Simulation summary

r2SCAN meta-GGA gives V_Zn decorated with H near the a-HfO2/a-InGaZn4O7 interface (2.2 Å into the amorphous InGaZn4O7 from interface 1) (remark: one site in one model; includes a wider rearrangement of the stack; the passivant doesn't stay bonded at the defect; its depth differs with its charge; not checked against measurements) an E_b(H) referenced to H interstitial 5.8 Å inside a-InGaZn4O7, bound > 0, E_F = midgap of a-InGaZn4O7 of 0.84 eV and a binding energy relative to interstitial H 5.8 Å into amorphous InGaZn4O7, bound positive, Fermi level at the amorphous InGaZn4O7 conduction band edge of 0.84 eV.